Task: estimate the OFR2 result for monoclinic intermetallic Y₂CoIr₂Rh [C2/m] (remark: doubtful: it includes the strain energy of another functional's geometry).
Answer: formation energy -0.7 eV per atom